With PET-OMAD-S (machine-learned potential), we obtain for In3Sc4N7 (No. 139) an atomic volume of 11.8 Å³/atom.
With HSE06+D3, we obtain for Ne (Im-3m) (remark: doubtful: two programs disagree under rVV10) an atomic volume of 18.1 Å³/atom.
Calculations on CoPdNi5 (Imm2) with EAM (force field) yield an atomic volume of 11.6 Å³/atom.
Calculations on SnRh4Y2Mg2Si3 (No. 2) (P-1 ordering, 42% unlike pairs) with GGA-PBEsol yield an atomic volume of 17.2 Å³/atom.